r2SCAN run on Ti6Ga2C (P4/mmm, No. 123) finished: γ at τ_max = 25 %, theoretical shear strength of the (001) planes in the a direction = 15.04 GPa
HSE06 fit to orders, Monte Carlo run on orthorhombic CaVO3 (Pnma, No. 62) finished: Néel temperature from HSE06 energy mapping = 62 K
r2SCAN run on Tb3Ni6Sn5 (Immm) (remark: 4f moments left out) finished: net magnetic moment μ = 0.00 μB/atom
the RPA on the spins' coupling (on r2SCAN+U's orbitals) run on K10Co4O9 (P1, No. 1) finished: RPA energy difference ΔE = E(AFM) − E(FM) = -45 meV per magnetic atom
r2SCAN run on RaPd3P2 (C2/m, No. 12), (001) face finished: work function = 1.60 eV
r2SCAN run on WCo7 (P-6m2, No. 187), (20-21) face finished: surface energy = 2.63 J/m²
diffusion Monte Carlo on cohesion (with LDA's fixed nodes, against r2SCAN) run on rock-salt calcium sulphide finished: ΔE_coh (DMC − DFT) = -0.14 eV/atom
r2SCAN run on double perovskite LiLa2RuO6 finished: ρ_calc = 6.52 g/cc, formation energy with respect to competing phases = -50 meV atom⁻¹, atomization energy per atom = 5.98 eV/atom
AFQMC on cohesion (against r2SCAN) run on monoclinic lithium metaborate finished: cohesive energy correction ΔE_coh from AFQMC = -0.03 eV/atom
r2SCAN run on BaSr2O3 (Immm, No. 71) finished: formation energy per atom = -2.88 eV/atom
PBEsol+DMFT at 600 K, paramagnetic run on Zn2VO4 (Imma, No. 74) finished: largest instantaneous local magnetic moment along one axis from DMFT = 1.54 μB, maximum persistent local magnetic moment along one axis in the paramagnetic state (DMFT) = 0.98 μB, paramagnetic bandgap E_g calculated with DMFT = 0.0 eV
r2SCAN run on indium sulphide (Cc, No. 9), (110) face (remark: perhaps lowered by a distortion) finished: surface energy = 0.39 J/m²
HSEsol run on InAlTe3 (Cc, No. 9) finished: mean atomic volume = 33.3 Å3/atom
r2SCAN run on arsenolite (arsenic(III) oxide) (Fd-3m, No. 227) finished: formation energy per atom = -1.26 eV/atom [experimental value: formation enthalpy = -314 kcal/mol (octahedral, 298 K)]
PBEsol+DMFT at 600 K with a fixed double counting, paramagnetic run on Ti3TaC4 (Pm-3m, No. 221) finished: theoretical paramagnetic-phase band gap from dynamical mean-field theory = 0.0 eV, DMFT mass enhancement = 1.10, γ_DMFT per f.u. = 4.7 mJ/(mol K²), DMFT instantaneous local magnetic moment = 1.496 μB, DMFT local moment m_loc on long timescales = 0.00 μB
r2SCAN run on brownmillerite Sr2In2O5 (Ima2, No. 46) finished: shear modulus = 46 GPa, E-modulus = 121 GPa
PBEsol run on CaNi4B (P6/mmm, No. 191) finished: shear modulus = 69 GPa, E-modulus = 181 GPa
r2SCAN run on ErNi3Si (I4mm, No. 107) (remark: 4f moments left out) finished: net magnetic moment μ = 0.00 μB/atom
r2SCAN run on C14 Laves phase ScTc2 (P63/mmc, No. 194), (0001) face finished: surface energy = 2.34 J/m²
r2SCAN run on Sr2BeO3 (C2/c, No. 15) finished: ρ_calc = 4.38 g/cc, formation energy with respect to competing phases = 83 meV atom⁻¹, atomization energy per atom = 5.55 eV/atom
r2SCAN run on Ti2Co3Pt3 (Pmmm, No. 47) finished: ρ_calc = 13.28 g/cc, formation energy with respect to competing phases = 6 meV atom⁻¹, atomization energy per atom = 5.70 eV/atom, DOS(E_F) = 0.30 per eV per atom
G0W0@HSE06 run on Ca2MgHgS4 (I-42m) finished: minimum direct G0W0 band gap (HSE06 starting point) = 3.89 eV, difference between the lowest direct and fundamental band gaps (E_dir − E_g) from G₀W₀ on top of HSE06 = 0.07 eV
HSE06 run on Zn2V3O8 (P63mc) (remark: the magnetic order is undecided) finished: net magnetic moment μ = 0.23 μB/atom
PBEsol+DMFT at 600 K run on PdCr2O6 (Pnnm, No. 58) finished: magnetic-ion character at the poorer band edge in DMFT, set to 0 if gapless or if a wide band determines the gap = 0.00 %
PBEsol run on Zr2S (Pnnm, No. 58), (100) face finished: work function = 3.98 eV
r2SCAN run on BaTiOF4 (Pbcm, No. 57) finished: net magnetic moment μ = 0.00 μB/atom
HSEsol run on CaZn2Sb2 (P-3m1) finished: net magnetic moment μ = 0.00 μB/atom
r2SCAN+rVV10 run on KZnAs (P63/mmc, No. 194) finished: net magnetic moment μ = 0.00 μB/atom
r2SCAN run on Cu2Mn3TiS8 (R-3m, No. 166) finished: maximum local magnetic moment = 3.60 μB, J_s = 0.52 T, absolute DOS spin polarization at E_F = 99 %, energy of the lowest non-ferromagnetic order relative to the ferromagnetic state = 26 meV per magnetic atom
r2SCAN run on LiMn(CO3)2 (P-1, No. 2) finished: net magnetic moment μ = 0.00 μB/atom
r2SCAN run on Y4Ni3Sn4 (R3, No. 146) finished: formation energy per atom = -0.48 eV/atom
derived from the RPA on the spins' coupling (on r2SCAN+U's orbitals) run on Li2Fe5Si5O16 (P1, No. 1) finished: ΔE_RPA = E(FM) − E(lowest antiparallel order) = 14 meV per magnetic atom